InP, Be–O defect pair (BeIn–OP), charge +2, Cs symmetry, local vibrational mode: the highest of 8 found about its light atoms, shared by the defect's Be and O; PBEsol at r2SCAN's lattice; harmonic vibrational frequency (64-site supercell, single k-point) 1058 cm-1
α-cristobalite SiO2(101) surface with 4.9 single silanol groups per nm², band of the O-H stretch of weakly hydrogen-bonded OH bonded to Si (one mode per cell) at the reacting site before the step Al-O-H* + Hf(NMe2)4 → Al-O-Hf(NMe2)3* + HNMe2 (earlier: AlMe3 monomer binds at O-H and loses Me as CH4, then H2O replaces the grafted group's Me with OH, releasing CH4 (twice)), A_cell = 1.6 nm²; rev-vdW-DF2 (remark: such values missed their lab check in r2SCAN+rVV10); harmonic vibrational frequency 3652 cm-1
2H-WS2 in #194, Mo–H defect pair (Mo_{W}–H_{i}), 2H polytype, at the measured lattice, charge +1, Cs symmetry, local vibrational mode: the 3rd highest of 5; HSE06; harmonic frequency 717 cm-1
cubic CaF2 in #225, vacancy–H defect pair (Va_{Ca}–H_{i}), charge -1, C2v symmetry, local vibrational mode: the 2nd highest of 4, an asymmetric F-H-F stretch; HSE06 at r2SCAN's lattice; harmonic vibrational frequency (72-site supercell, single k-point) 1291 cm-1
β-Si3N4(0001) covered with OH (6.0 nm⁻²) and NH (6.0 nm⁻²), band of the symmetric C-H stretch of CH3 bonded to Si (3 modes per cell) at the reacting site after the step O-H* + SiMe3(NMe2) → O-SiMe3* + HNMe2, A_cell = 1.5 nm²; PBEsol (remark: such values missed their lab check in r2SCAN+rVV10; the product may have lower forms); intensity-weighted ⟨ν̃_harm⟩ 2942 cm-1
wurtzite GaN in P63mc, Ca on Ga's site next to Si on Ga's site, charge 0, C1 symmetry, local vibrational mode: the 6th highest of 9, mostly of atoms other than the defect's Si, in a phonon gap; r2SCAN (remark: its lab check passed, but had no case like this); harmonic frequency 510 cm-1
(110) face of zinc-blende ZnS covered with one H2S per outermost zinc atom, with one in three molecules dissociated into SH and H, band of the Mo-S stretch of S bonded to Mo and Zn (one mode per cell) at the reacting site after the step S-H* + MoO2Cl2 → S-MoO2Cl* + HCl, A_cell = 1.2 nm²; r2SCAN+rVV10 (remark: the product may have lower forms); harmonic vibrational frequency 460 cm-1; vibrational wavenumber in the harmonic approximation with hydrogen exchanged for deuterium 463 cm-1
OH-covered monoclinic HfO2(-111) (2.3 terminal OH nm⁻², 2.3 bridging OH nm⁻²), band of the bend of OH bonded to Hf (one mode per cell) at the reacting site after the step O-H* + RuCp2 → O-Ru(C5H5)* + CpH, A_cell = 1.3 nm²; PBEsol (remark: such values missed their lab check in r2SCAN+rVV10; the product may have lower forms); harmonic vibrational frequency 724 cm-1
2H-MoS2 in P63/mmc, Cl on S's site next to interstitial H, 2H polytype, at the measured lattice, charge -1, Cs symmetry, local vibrational mode: the highest of 4, mainly a stretch of Mo-H; PBEsol; harmonic vibrational frequency (72-site supercell, single k-point) 1275 cm-1
amorphous InGaZnO4 with 6.9 OH per nm², band of the scissor of CH2 bonded to C and Zn (one mode per cell) at the reacting site before the step O-H* + O-ZnEt* → (O)2Zn* + C2H6 (earlier: ZnEt2 binds at O-H and loses Et as C2H6), 1.2 nm² cell; r2SCAN+rVV10 (remark: such values missed their lab check in r2SCAN+rVV10; one small patch, and a learned potential made the glass); harmonic vibrational frequency 1445 cm-1
GaAs, As–Si defect pair (AsGa–SiGa), charge +1, Cs symmetry, local vibrational mode: the 3rd highest of 3; HSE06 at r2SCAN's lattice (remark: the cell may be too small); harmonic vibrational frequency (64-site supercell, single k-point) 374 cm-1
Si(110) surface with all other sites capped by H, band of the antisymmetric Si-H stretch of SiH3 bonded to Si (one mode per cell) at the reacting site after the step Si2H6(g) → Si2H5* + H* (at two bonded surface atoms (bare Si and bare Ge)), A_cell = 1.3 nm²; PBEsol (remark: the product may have lower forms); harmonic vibrational frequency 2157 cm-1
Ru(0001), with a quarter layer of O in hcp hollows (2×2), band of the antisymmetric In-C stretch of CH3 bonded to In (one mode per cell) at the reacting site after the step InMe3 → InMe2* + Me*, 1.0 nm² cell; r2SCAN+rVV10 (remark: such values missed their lab check in r2SCAN+rVV10; the product may have lower forms); harmonic vibrational frequency 546 cm-1; vibrational wavenumber in the harmonic approximation with hydrogen exchanged for deuterium 495 cm-1
ZnTe in F-43m, Al on Zn's site next to a vacancy of Zn, charge -1, Cs symmetry, local vibrational mode: the 3rd highest of 3; PBEsol at r2SCAN's lattice; harmonic vibrational frequency (64-site supercell, single k-point) 278 cm-1
adsorbate-free Mo(110), band of the umbrella of CH3 bonded to three Mo (mixed with the antisymmetric deformation of CH3 bonded to three Mo; one mode per cell) at the reacting site before the step Me* → CH2* + H* (earlier: Me is adsorbed alone), A_cell = 1.1 nm²; rev-vdW-DF2 (remark: such values missed their lab check in r2SCAN+rVV10); harmonic vibrational frequency 1219 cm-1
bare Ir(111), band of the rock of CH2 bonded to two C (the lower in wavenumber of 2 such; 2 modes per cell) at the reacting site after the step Ru(EtCp)2 → C14H17Ru* + H* (Ru(EtCp)2 dissociates at a C-H bond of an ethyl's CH3), 1.0 nm² cell; rev-vdW-DF2 (remark: such values missed their lab check in r2SCAN+rVV10; the product may have lower forms); intensity-weighted ⟨ν̃_harm⟩ 339 cm-1
AlN, B–Si defect pair (BAl–SiAl), charge -1, C1 symmetry, local vibrational mode: the 2nd highest of 4, mainly a stretch of N-B, in a phonon gap; HSE06 at r2SCAN's lattice (remark: its lab check passed, but had no case like this); harmonic frequency 608 cm-1
corundum (Al2O3), C–La defect pair (CAl–LaAl), charge -1, C1 symmetry, local vibrational mode: the 2nd highest of 2, an asymmetric O-C-O stretch; PBEsol at r2SCAN's lattice (remark: its lab check passed, but had no case like this); harmonic frequency 1019 cm-1
clean Si0.25Ge0.75(001)(2×1), gain peak (mostly the antisymmetric P-H stretch of PH2 bonded to Si) in the infrared difference spectrum (after less before, reacting groups only, field normal to the surface, 20 cm-1 line width) of the step PH3(g) → PH2* + H* (at the two atoms of one dimer (bare Si and bare Si)), A_cell = 2.5 nm²; r2SCAN+rVV10 (remark: the product may have lower forms); harmonic vibrational frequency 2358 cm-1
Ge, Sn–F defect pair (Sn_{Ge}–F_{i}), at the measured lattice, charge +1, C1 but nearly Cs symmetry, local vibrational mode: the highest of 2, an asymmetric Ge-F-Sn stretch; PBEsol; harmonic vibrational frequency (64-site supercell, single k-point) 476 cm-1
wurtzite ZnO in P63mc, F on O's site next to N on O's site, charge +1, Cs symmetry, local vibrational mode: the only one; PBEsol at r2SCAN's lattice (remark: its lab check passed, but had no case like this); harmonic frequency 631 cm-1